Simulation summary

[AM05] orthorhombic Zn5Pt5La2 [#47], neutral V(Zn) (next to 4 Pt and 4 Zn), 24-atom supercell, elemental reference states (remark: doubtful: it includes the strain energy of another functional's geometry): defect formation energy = 1.76 eV
[r2SCAN+rVV10] cubic Co2MnGe [#225], Ag(Ge), 1 in every 8 substituted: density of states within about 0.4 eV of the Fermi level = 0.492 states/eV per atom, spin polarisation near the Fermi level = 21.62 %, net spin moment of the cell = 40.71 μB, largest spin moment on one atom = 3.294 μB
[MS-B86bl] tetragonal NbTa2Si2 [#127], (100) facet, 10.0 Å thick film: density of states within about 0.2 eV of the Fermi level = 0.613 states/eV per atom
[LAK] Al5NP4 [I-4], neutral Al vacancy (next to 4 P), 30-atom cell: net spin moment of the cell = 3 μB, largest spin moment on one atom = 0.298 μB
[r²SCAN] tetragonal PdMnP [#129], (100) facet, 7.3 Å thick film: net moment = 1.09 μB per atom
[r2SCAN+D3(BJ)+SOC] BaSr2Te3 [C2/c]: volume = 39.1 Å³ per atom
[PET-MAD-S 1.6 (machine-learned potential)] HfTiGe2Se8 [I-4]: transverse speed of sound in a polycrystal = 2.078 km/s, elastic Debye temperature = 247.6 K
[rev-vdW-DF2] hexagonal AlTa3C2 [#194], Ge(C), 1 in every 16 substituted (remark: doubtful: it includes the strain energy of another functional's geometry): substitution energy = 5.26 eV